the study of a defect (r2SCAN, against HSE06's band edges) gives interstitial hydrogen in Cu₂PbO₂ (No. 15) a ΔEf of the defect at midgap under optimal growth conditions for its formation of 1.11 eV.

the study of a defect (r2SCAN, against HSE06's band edges) predicts that interstitial hydrogen in Rb₄GeO₄ (No. 15) has a ΔEf of the defect at midgap under optimal growth conditions for its formation of 0.76 eV.

the study of a defect (r2SCAN, against HSE06's band edges) gives interstitial hydrogen in MgAs₄ (No. 92) a ΔEf of the defect at midgap under optimal growth conditions for its formation of 1.56 eV.

the study of a defect (r2SCAN, against HSE06's band edges) predicts that interstitial hydrogen in ZnY₂S₄ thiospinel has a ΔEf of the defect at midgap under optimal growth conditions for its formation of 0.72 eV.

the study of a defect (r2SCAN+rVV10, against HSE06's band edges, with one trapped carrier's self-interaction removed) predicts that sulfur substituting for chlorine in ordered Sr₂NI₀.₅Cl₀.₅ (No. 166) has a ΔEf of the defect at midgap under optimal growth conditions for its formation of 0.25 eV, a defect-related photoluminescence (PL) peak energy of 1.95 eV and a classical capture barrier of 2.35 eV.

the study of a defect (r2SCAN, against HSE06's band edges) gives Sc on Si's site in AlSi38BC38N2 (Pm) a ΔEf of the defect at midgap under optimal growth conditions for its formation of 2.73 eV, an acceptor PL peak energy of 1.78 eV and a classical capture barrier of 2.76 eV.

the study of a defect (r2SCAN+rVV10, against HSE06's band edges) predicts that interstitial hydrogen in vacancy-ordered double perovskite HfRb₂I₆ has a ΔEf of the defect at midgap under optimal growth conditions for its formation of 2.04 eV and a formation energy of H_i⁺ at the VBM of 0.56 eV.

the study of a defect (r2SCAN+rVV10, against HSE06's band edges) predicts that interstitial hydrogen in orthorhombic cesium lead bromide (No. 62) has a ΔEf of the defect at midgap under optimal growth conditions for its formation of 2.11 eV.

the study of a defect (r2SCAN+rVV10, against HSE06's band edges) predicts that interstitial H in CsNaS (P4/nmm) has a ΔEf of the defect at midgap under optimal growth conditions for its formation of 1.58 eV.

the study of a defect (r2SCAN, against HSE06's band edges) gives interstitial hydrogen in Al₃As₂P (No. 36) a ΔEf of the defect at midgap under optimal growth conditions for its formation of 1.84 eV.

the study of a defect (r2SCAN, against HSE06's band edges) predicts that interstitial hydrogen in wurtzite boron arsenide has a ΔEf of the defect at midgap under optimal growth conditions for its formation of 2.68 eV.

the study of a defect (r2SCAN+rVV10, against HSE06's band edges) predicts that interstitial hydrogen in InNa₃Cl₆ (No. 14) has a ΔEf of the defect at midgap under optimal growth conditions for its formation of 1.16 eV.

the study of a defect (r2SCAN+rVV10, against HSE06's band edges) predicts that phosphorus substituting for sulfur in Cu₂Si₂S₅ (No. 5) has a ΔEf of the defect at midgap under optimal growth conditions for its formation of -0.06 eV.

the study of a defect (r2SCAN, against HSE06's band edges) predicts that a hydrogen self-interstitial in OsBa₂H₆ (No. 225) has a ΔEf of the defect at midgap under optimal growth conditions for its formation of 0.98 eV.

the study of a defect (r2SCAN, against HSE06's band edges) gives P on S's site in InAlS3 (I41/amd) a ΔEf of the defect at midgap under optimal growth conditions for its formation of 0.98 eV.

the study of a defect (r2SCAN, against HSE06's band edges) gives interstitial hydrogen in SnZnP₁₄ (No. 62) a ΔEf of the defect at midgap under optimal growth conditions for its formation of 1.16 eV and a formation energy of H_i⁺ at the VBM of 0.22 eV.

the study of a defect (r2SCAN, against HSE06's band edges, with one trapped carrier's self-interaction removed) predicts that germanium substituting for antimony in lead metaantimonate (PbSb₂O₆) (No. 162) has a ΔEf of the defect at midgap under optimal growth conditions for its formation of 0.39 eV.

the study of a defect (r2SCAN, against HSE06's band edges, with one trapped carrier's self-interaction removed) gives lithium substituting for zinc in Zn₃S₂Cl₂ (No. 8) a ΔEf of the defect at midgap under optimal growth conditions for its formation of -0.15 eV.

the study of a defect (r2SCAN+rVV10, against HSE06's band edges) gives As on Se's site in Al2TeSe2 (I41md) a ΔEf of the defect at midgap under optimal growth conditions for its formation of 0.54 eV.

the study of a defect (r2SCAN+rVV10, against HSE06's band edges) predicts that phosphorus substituting for sulfur in Al₂TeS₂ (No. 9) has a ΔEf of the defect at midgap under optimal growth conditions for its formation of -0.11 eV.

the study of a defect (r2SCAN+rVV10, against HSE06's band edges) gives lithium substituting for beryllium in Be₃Te₂I₂ (No. 122) a ΔEf of the defect at midgap under optimal growth conditions for its formation of 0.53 eV.

the study of a defect (r2SCAN+rVV10, against HSE06's band edges, with one trapped carrier's self-interaction removed) predicts that interstitial hydrogen in tetragonal silver iodide has a ΔEf of the defect at midgap under optimal growth conditions for its formation of 2.06 eV.

the study of a defect (r2SCAN, against HSE06's band edges) gives interstitial H in Sc6TeO12 (R-3) a ΔEf of the defect at midgap under optimal growth conditions for its formation of 0.82 eV.

the study of a defect (r2SCAN, against HSE06's band edges, with one trapped carrier's self-interaction removed) gives lithium substituting for zinc in PdZnCl₄ (No. 15) a ΔEf of the defect at midgap under optimal growth conditions for its formation of 0.75 eV.

the study of a defect (r2SCAN+rVV10, against HSE06's band edges) gives sodium substituting for calcium in calcium antimonide (Ca₃Sb₂) (No. 62) a ΔEf of the defect at midgap under optimal growth conditions for its formation of 0.60 eV.

the study of a defect (r2SCAN, against HSE06's band edges) gives interstitial hydrogen in HfRb₄O₄ (No. 114) a ΔEf of the defect at midgap under optimal growth conditions for its formation of 0.46 eV.

the study of a defect (r2SCAN, against HSE06's band edges) gives nitrogen substituting for oxygen in γ-magnesium orthogermanate a ΔEf of the defect at midgap under optimal growth conditions for its formation of 3.15 eV.

the study of a defect (r2SCAN, against HSE06's band edges) predicts that interstitial H in Ag2Re3Se6 (C2/c) has a ΔEf of the defect at midgap under optimal growth conditions for its formation of 1.48 eV and a formation energy of H_i⁺ at the VBM of 0.85 eV.

the study of a defect (r2SCAN+rVV10, against HSE06's band edges, with one trapped carrier's self-interaction removed) gives interstitial hydrogen in rubidium germanium iodide (RbGeI₃) (No. 19) a ΔEf of the defect at midgap under optimal growth conditions for its formation of 1.20 eV.

the study of a defect (r2SCAN, against HSE06's band edges, with one trapped carrier's self-interaction removed) predicts that interstitial H in SnO(SO4) (C2/c) has a ΔEf of the defect at midgap under optimal growth conditions for its formation of -0.16 eV.

the study of a defect (r2SCAN+rVV10, against HSE06's band edges) gives S on Cl's site in Na2CdCl4 (Pbam) a ΔEf of the defect at midgap under optimal growth conditions for its formation of 1.27 eV.

the study of a defect (r2SCAN+rVV10, against HSE06's band edges) gives interstitial hydrogen in cesium tetrabromopalladate(II) (Cs₂PdBr₄) (No. 123) a ΔEf of the defect at midgap under optimal growth conditions for its formation of 1.58 eV.